Q: What does B3LYP-D4/C-PCM give for the second intermediate in the aqueous cleavage of the Si-O bond of Si-OH at a corner of the cube Si8O12, whose other corners bear H (a cluster model of SiO2) by HF2⁻ (3 further explicit waters, etchant at 1 mol/L, associative path; at this point: adduct)?
A: The Si-O distance (bond to the leaving group) is 1.893 Å, the Si-F distance (new bond) is 1.634 Å and the angle between the new bond and the bond to the leaving group is 83 degrees.

Q: What does r2SCAN+rVV10 with HSE06 band edges give for a gallium atom occupying a bismuth lattice site (GaBi) in BiSbTe₃ [P2/m] (atomically ordered alloy) (remark: an unsure finite-size correction; a lower state may be missing; a charge may not be stable; this method missed its lab check on levels)?
A: The zero phonon line (hole capture at charge -1) is 0.37 eV, the relaxation energy (hole capture at charge -1) is 0.17 eV and the classical barrier to nonradiative capture (hole capture at charge -1) is 0.06 eV.